hydroxylated (101) face of α-cristobalite SiO2 with 4.9 OH nm⁻² present as single silanols, band of the rock of CH3 bonded to N (mixed with the antisymmetric deformation of CH3 bonded to N; the highest in wavenumber of 3 such; 2 modes per cell) at the reacting site after the step O-SiMe3* + ZrCp(NMe2)3 → O-Zr(C5H5)(NMe2)2* + SiMe3(NMe2) (earlier: SiMe3(NMe2) binds at O-H and loses NMe2 as HNMe2), 1.6 nm² cell; r2SCAN+rVV10 (remark: not checked against measurements; the product may have lower forms); absolute IR intensity A per cell (E-field perpendicular to the surface) 2.2 km/mol